FHOZn in Pnma by r²SCAN → calculated minimum vertical band gap 3.400 eV